Formula; Case; Theory; Remark; Result
Ir in Ni at 900 K; -; r2SCAN; -; "free energy of segregation to grain boundaries -0.205 eV; segregation energy at the deepest site -0.434 eV; volume added per dissolved atom 4.855 Å³"
a-Ho₂Ti₂O₇ on a 4H-SiC substrate; -; r2SCAN with hybrid band edges; "a learned potential made the glass; 4f levels left out"; hole barrier 2.104 eV
Co₂FeGa(110) on Pt₂Si(112); -; r2SCAN+rVV10; -; "work of separation 4.09 J/m²; shortest distance across 2.36 Å; contact potential -0.58 eV"
tetragonal BaTiO₃(100) on YNiBi(100); -; r2SCAN+rVV10; -; "work of separation 1.56 J/m²; shortest distance across 1.79 Å; interface dipole 0.05 eV"
MoSSe on PdS2; -; r2SCAN+rVV10; -; "binding energy 16.80 meV/Å²; spacing 3.322 Å; interface dipole 0.007 eV"
crystalline W₃AlN₄ gate electrode on a-HfO₂; -; r2SCAN; a learned potential made the glass; "work function of the parted electrode 4.347 eV; unrelaxed work of separation 2.268 J/m²"
Cl as an interstitial at the interface of NiSi2(001) on Si(001); 1.69×10¹⁴ per cm²; HSE06; "another sort of site lies lower; a lone dopant may differ; an idealized interface; the same calculation in r2SCAN failed its lab check"; "energy relative to the main interface site (as an interstitial, in the interior of Si) 1.87 eV; energy relative to the main interface site (as an interstitial, in the interface) 0.00 eV; energy relative to the main interface site (in place of Si, in the interface) -0.39 eV; energy relative to the main interface site (as an interstitial, in the interior of NiSi2) 4.23 eV"
P42/nmc HfO2(101) on R-3m B6As(01-12); -; r2SCAN+rVV10; -; "work of separation 2.19 J/m²; shortest distance across 1.44 Å; interface dipole -0.91 eV"